DFT results

GGA-PBE gives MnZn₃ (P4/mmm) a D(E) averaged from about 0.4 eV below to about 0.4 eV above EF of 0.429 states/eV per atom and a maximum atom-resolved spin moment of 2.791 Bohr magnetons. In experiments on MnZn3 (α), the ordered moment is 2.5 μB (for Mn, neutron diffraction).
AM05 predicts that Y₃Pd₄ (R3̄) has a D(E) averaged from about 0.4 eV below to about 0.4 eV above EF of 0.529 states/eV per atom.
SCAN gives Al₆N₅P (P3m1) a D(E) averaged from about 0.4 eV below to about 0.4 eV above EF of 0.055 states/eV per atom.
GGA-PBEsol predicts that La₄FeCuO₈ (Cmmm) (-0.8% isotropic strain within the (010) plane) has a D(E) averaged from about 0.4 eV below to about 0.4 eV above EF of 0.112 states/eV per atom, a spin polarization near EF of -20.98 %, a maximum atom-resolved spin moment of 2.659 Bohr magnetons, an E_strain of 1.960 meV atom⁻¹ and a mean in-plane stress σ∥ (positive = tensile) of -2.605 GPa.
LAK predicts that ordered Ta₀.₅Nb₀.₅P (P6̄) has a D(E) averaged from about 0.4 eV below to about 0.4 eV above EF of 0.355 states/eV per atom.
GGA-PBE predicts that BaMgB₈ (Pmn2₁) (cell parameters taken from CaMgB₈) has a D(E) averaged from about 0.4 eV below to about 0.4 eV above EF of 0.063 states/eV per atom.
LDA (VWN) predicts that FeCoNi₂B₄ (Cm) has a D(E) averaged from about 0.4 eV below to about 0.4 eV above EF of 0.489 states/eV per atom, a spin polarization near EF of -8.28 % and a maximum atom-resolved spin moment of 0.892 Bohr magnetons.
r2SCAN+D3(BJ) gives LaSi₆ (Cmcm) a D(E) averaged from about 0.4 eV below to about 0.4 eV above EF of 0.388 states/eV per atom.
MS2 gives ordered Hf₀.₅Zr₀.₅MoSi (Pmc2₁) (-0.8% isotropic strain within the (001) plane) a D(E) averaged from about 0.4 eV below to about 0.4 eV above EF of 0.429 states/eV per atom.
LDA (VWN) gives Hf₂Pt₃Se₁₀ (P3̄m1) (cell parameters taken from Ti₂Pt₃Se₁₀) a D(E) averaged from about 0.4 eV below to about 0.4 eV above EF of 0.209 states/eV per atom.
GGA-PBEsol gives IrCo (R-3m) (+1% biaxial strain in the (0001) plane, other dimensions held) a D(E) averaged from about 0.4 eV below to about 0.4 eV above EF of 1.312 states/eV per atom, a maximum atom-resolved spin moment of 1.501 Bohr magnetons, an E_strain of 5.786 meV atom⁻¹ and a mean in-plane stress σ∥ (positive = tensile) of 7.304 GPa.
r²SCAN predicts that Ti3SiSe8 (C2/m) has a D(E) averaged from about 0.4 eV below to about 0.4 eV above EF of 0.280 states/eV per atom.
WC gives ordered W₀.₅Mo₀.₅Ge₀.₂₅Si₁.₇₅ (P4mm) (-2.4% isotropic strain within the (001) plane) a D(E) averaged from about 0.4 eV below to about 0.4 eV above EF of 0.145 states/eV per atom.
GGA-PBEsol gives CoNi7SiGe7 (Cm) (+2.25% biaxial strain in the (100) plane, other dimensions held) (remark: doubtful: the average over energy may be far from the value at the Fermi level itself, and can even change the other way) a D(E) averaged from about 0.4 eV below to about 0.4 eV above EF of 0.355 states/eV per atom.
PBE+D3(BJ) gives ordered VS₀.₂₅Se₁.₇₅ (P3m1) a D(E) averaged from about 0.4 eV below to about 0.4 eV above EF of 0.507 states/eV per atom, a spin polarization near EF of -17.89 % and a maximum atom-resolved spin moment of 0.823 Bohr magnetons.
GGA-PBEsol gives ordered Sn₀.₄₃₇₅Ge₀.₁₂₅Si₀.₄₃₇₅ (P3m1) a D(E) averaged from about 0.4 eV below to about 0.4 eV above EF of 0.177 states/eV per atom.
LDA gives Pt₃Pd₄NiSi₈ (Pm) (under uniaxial strain of -3% in the [100] direction) a D(E) averaged from about 0.4 eV below to about 0.4 eV above EF of 0.267 states/eV per atom, an E_strain of 7.916 meV atom⁻¹ and a longitudinal stress in uniaxial tension (+) or compression (−) of -5.753 GPa.
LDA predicts that ordered TaW₀.₅Mo₀.₅Se₄ (P3m1) (-1.5% isotropic strain within the (0001) plane) has a D(E) averaged from about 0.4 eV below to about 0.4 eV above EF of 0.368 states/eV per atom.
GGA-PBEsol predicts that ZrSi (Cmmm) (input geometry: Pmm2, No. 25) has a D(E) averaged from about 0.4 eV below to about 0.4 eV above EF of 0.507 states/eV per atom and a relative energy E_rel (reference: Cmmm structure) of -0.18 meV atom⁻¹.
optB88-vdW predicts that Ba2LaNi3O7 (Pmmm) has a D(E) averaged from about 0.4 eV below to about 0.4 eV above EF of 0.623 states/eV per atom, a spin polarization near EF of -34.11 % and a maximum atom-resolved spin moment of 0.616 Bohr magnetons.
GGA-PBEsol gives Cr₂MnSb₃ (P3̄m1) (-1% isotropic strain within the (0001) plane) a D(E) averaged from about 0.4 eV below to about 0.4 eV above EF of 0.645 states/eV per atom, a spin polarization near EF of 4.09 %, a maximum atom-resolved spin moment of 2.719 Bohr magnetons, an E_strain of 2.109 meV atom⁻¹ and a mean in-plane stress σ∥ (positive = tensile) of -1.714 GPa.
GGA-PBE gives TaWMoN3 (P-6m2) a D(E) averaged from about 0.4 eV below to about 0.4 eV above EF of 0.441 states/eV per atom.
rSCAN predicts that MnFePtCo (Pmmm) (+1% isotropic strain within the (100) plane) (remark: doubtful: it relaxed to a cell whose proportions differ from the given one's by over 8%) has a D(E) averaged from about 0.4 eV below to about 0.4 eV above EF of 0.695 states/eV per atom, a maximum atom-resolved spin moment of 3.623 Bohr magnetons, an E_strain of 0.717 meV atom⁻¹ and a mean in-plane stress σ∥ (positive = tensile) of 0.963 GPa.
PBE+D3(BJ) predicts that pyrite IrTe₂ has a D(E) averaged from about 0.4 eV below to about 0.4 eV above EF of 0.654 states/eV per atom.
LDA predicts that Si2CGe (Cm) has a D(E) averaged from about 0.4 eV below to about 0.4 eV above EF of 0.176 states/eV per atom.
GGA-PBE gives CPb₃ (Pm) (under uniaxial strain of -1.2% in the [100] direction) a D(E) averaged from about 0.4 eV below to about 0.4 eV above EF of 0.373 states/eV per atom.
GGA-PBEsol gives MgCu₆O₇ (C2/m) a D(E) averaged from about 0.4 eV below to about 0.4 eV above EF of 0.678 states/eV per atom, a spin polarization near EF of -4.99 % and a maximum atom-resolved spin moment of 0.272 Bohr magnetons.
rev-vdW-DF2 gives WSn₃Se₈ (P3̄m1) a D(E) averaged from about 0.4 eV below to about 0.4 eV above EF of 0.290 states/eV per atom.
PBE+D3(BJ) gives W₃VS₇Se (P3m1) a D(E) averaged from about 0.4 eV below to about 0.4 eV above EF of 0.160 states/eV per atom, a spin polarization near EF of -22.57 % and a maximum atom-resolved spin moment of 0.706 Bohr magnetons.
AM05 gives OsFe₂Pt (P4/mmm) a D(E) averaged from about 0.4 eV below to about 0.4 eV above EF of 1.112 states/eV per atom and a maximum atom-resolved spin moment of 2.365 Bohr magnetons.
GGA-PBE predicts that SiZr₅N₆ (C2/m) has a D(E) averaged from about 0.4 eV below to about 0.4 eV above EF of 0.283 states/eV per atom.
r2SCAN+rVV10 gives TiTa₇Al₂C₆ (P3m1) (-1.5% biaxial strain in (0001), no Poisson relaxation) a D(E) averaged from about 0.4 eV below to about 0.4 eV above EF of 0.241 states/eV per atom.